DFT results

dielectric-dependent r²SCAN hybrid on r²SCAN geometries run on germanium (space group #227), substitutional Zn on the Ge site at a perfect screw dislocation, Burgers vector 1/2⟨110⟩, line along ⟨110⟩, core structure: glide set, reconstructed with a double period, one defect per 16.1 Å of line (remark: the same calculation in r2SCAN missed its lab check in Si; an electronic state is unsure) finished: binding energy to the dislocation (positive if they attract, charge -2) = 0.39 eV
r²SCAN + T-matrix and Boltzmann transport run on sphalerite zinc monoselenide, arsenic dopant on a selenium site, charge state -1, free-carrier scattering neglected, defect concentration 1 × 10²⁰ cm⁻³, T = 300 K, RTA (remark: this method missed its lab check on dopants that give free carriers; the defect's scattering is probably a little low; the change in the bonds probably reaches beyond the atoms calculated) finished: phonon frequency (below which 50% of the heat is carried) = 1.4 THz, phonon mean free path (below which 50% of the heat is carried) = 120 nm
HSE06 + one-dimensional multiphonon theory run on HfO2 (space group Pca21), W on Hf's site, net spin 3 μB at charge -1 and 2 μB at charge -2 (remark: one charge is never the lowest (negative U); from an extrapolated curve; such values missed their lab check badly, and real capture can be far faster) finished: direct multiphonon capture cross-section at 300 K (electron capture at charge -1) = 7e-17 cm², direct multiphonon capture cross-section at 150 K (electron capture at charge -1) = 1.2e-17 cm², direct multiphonon capture cross-section at 450 K (electron capture at charge -1) = 1.5e-16 cm², direct multiphonon capture coefficient at 300 K (electron capture at charge -1) = 5.9e-10 cm³/s, activation energy of the capture cross-section near 300 K (electron capture at charge -1) = 0.06 eV
a collision-limit estimate on r²SCAN-D4//PBE0-D3(BJ) run on gas-phase reaction LaCp2Me → LaCp2 + Me (remark: not checked against measurements) finished: log10 of an upper bound on the high-pressure rate constant in s⁻¹ (200 °C) = -8.8, log10 of an upper bound on the high-pressure rate constant in s⁻¹ (300 °C) = -4.2, log10 of an upper bound on the high-pressure rate constant in s⁻¹ (400 °C) = -0.9
HSE06 on r²SCAN geometries run on amorphous In-Ga-Zn oxide (In:Ga:Zn = 1:3:2), H that isn't a hydroxyl's at an O vacancy holding one H (charge 0; with one electron trapped on metals) (remark: not checked against measurements; a learned potential made the glass; such forms are almost never the stable ones; some sites may ionize in a larger cell; some sites have a separate and much higher structure than the next lower charge's) finished: isotropic ¹H hyperfine coupling (mean over 23 sites) = 59 MHz, isotropic ¹H hyperfine coupling (lowest of 23 sites) = 1.0 MHz, isotropic ¹H hyperfine coupling (highest of 23 sites) = 220 MHz, scatter (1σ) of the isotropic ¹H hyperfine coupling (over 23 sites) = 65 MHz, isotropic ¹H hyperfine coupling (mean over the 6 sites where it's bonded to 2 Ga) = 39 MHz
rev-vdW-DF2//r²SCAN+rVV10 run on 4H-SiC(000-1) surface with every top-layer C capped by one H, after 9.2 H per nm² are exchanged for F, reaction H(surface) + HF(g) → F(surface) + H2(g), 0.98 nm² supercell (remark: r2SCAN+rVV10 missed its lab check on metals; a rebuilt layer, which a real surface needn't reach; on the hexagonally stacked one of this polytype's two terraces; this coverage is unstable against its neighbours, or a lower structure was missed) finished: mean reaction energy (from zero up to this coverage) = 0.22 eV, mean reaction energy (from 6.1 per nm² up to this coverage) = -0.17 eV
HSE06 run on substitutional N at the Si site near the interface between SiO2 and the polar faces of 4H-SiC, SiO2 on carbon-face (000-1) 4H-SiC, site in the SiC 0.6 Å away from interface 2, with 4 nearest-neighbour C (remark: one site in one model; one charge is only metastable; includes a wider rearrangement of the stack; this method missed its lab check) finished: transition level above valence band of 4H-SiC (-1/-2) = 4.35 eV, transition level below conduction band of 4H-SiC (-1/-2) = -1.21 eV, transition level above valence band of amorphous SiO2 (-1/-2) = 6.70 eV, transition level below conduction band of amorphous SiO2 (-1/-2) = 0.77 eV, transition level above valence band of 4H-SiC (-1/-3) = 4.19 eV, transition level below conduction band of 4H-SiC (-1/-3) = -1.06 eV
PBEsol run on structurally amorphous Ta60Si15C25, liquid-quenched (remark: some light atoms bonded to each other; a learned potential made the glass) finished: typical distance from Si to the nearest Si = 2.69 Å, typical distance from Si to the nearest C = 3.07 Å, typical distance from Si to the nearest Ta = 2.54 Å, typical distance from C to the nearest C = 2.86 Å, typical distance from C to the nearest Ta = 2.12 Å, typical distance from Ta to the nearest Ta = 2.82 Å